When N6Zn [C2, #5] is calculated with r²SCAN+rVV10, the density is 2.62 g/cm³, the energy above competing phases is 405 meV/atom and the cohesive energy is 4.00 eV/atom.
We ran r²SCAN+rVV10 on CuPbPt6 [Fm-3m, #225] and found that its formation energy is -0.07 eV/atom.
When Co4Ga3Ge [Im-3m, #229] is calculated with r²SCAN (remark: the magnetic order is undecided), the magnetic moment is 0.00 μB/atom.
We ran r²SCAN, over all directions on BiCuO2 [P2_1/m, #11] and found that its electron effective mass is 0.45 m_e.
We ran r²SCAN+rVV10 on Li3S4Sb [I-42m, #121] and found that its formation energy is -0.98 eV/atom.
We ran GGA-PBEsol on NbIr3Ga2 [C2/m] and found that its formation energy is -0.42 eV/atom.
We ran HSE on CaMgTe2 [R-3m, #166] and found that its calculated band gap is 2.37 eV.
We ran RPA, on RPBE's structures on a (001)-oriented C11b MoSi2 surface (sites: 2) and found that its adsorption energy of CO in the RPA is -0.02 eV.
We ran r²SCAN on HfRh3B [Pm-3m] and found that its formation energy is -0.82 eV/atom.
When Al3In4MgN12SbSnZn2 [P1, #1] is calculated with r²SCAN, the volume is 13.2 Å³/atom.
When Ba2O3Zn [Imm2, #44] is calculated with r²SCAN, the shear modulus is 30 GPa and the Young's modulus is 79 GPa.
When a (0001)-oriented AgCdPt2 surface [R-3m, #166] is calculated with RPBE, the adsorption energy of O by RPBE is 1.89 eV, the adsorption energy of OH by RPBE is 0.82 eV and the adsorption energy of O less that of OH by RPBE is 1.07 eV.
We ran r²SCAN+rVV10 on K2MgS4Sn [I-42m, #121] and found that its volume is 24.4 Å³/atom.
When ZrTa3N6 [P1] is calculated with r²SCAN, the density is 9.03 g/cm³, the cohesive energy is 7.12 eV/atom and the states at Fermi level is 0.136 per eV per atom.
When NaNbO2 [P6_3/mmc, #194] is calculated with DD-RSH-CAM with spin-orbit coupling, the calculated band gap is 2.45 eV.
We ran DD-r²SCANH with spin-orbit coupling on CsS3Ta [P2_1, #4] and found that its excess of the least direct gap over the band gap by DD-r2SCANH is 0.00 eV.
When BaLa8 [P-3, #147] is calculated with r²SCAN+rVV10 (remark: the magnetic order is undecided), the magnetic moment is 0.00 μB/atom.
When the (001) surface of Ba2Th5S7 [I4/mmm] is calculated with r²SCAN+rVV10, the surface energy is 0.42 J/m2.
When Al22GaGdGe6O48 [P1, #1] is calculated with r²SCAN (remark: the magnetic order is undecided), the magnetic moment is 0.09 μB/atom.
When BiNiF6 [P-1] is calculated with r²SCAN, the density is 5.49 g/cm³, the energy above competing phases is 56 meV/atom, the cohesive energy is 3.75 eV/atom and the states at Fermi level is 0.19 per eV per atom.
We ran HSE on Hf5O32Ti11 [I-4m2, #119] and found that its calculated band gap is 3.81 eV.
When the (100) surface of Ga3Al8IrO18 [P21/m] is calculated with r²SCAN, the surface energy is 0.85 J/m2.
We ran r²SCAN on Cu2S2Se2SiZn [C2, #5] and found that its magnetic moment is 0.00 μB/atom.
We ran r²SCAN on a (103)-oriented Ir2NdSi2 surface [P4/nmm, #129] and found that its surface energy is 1.73 J/m2.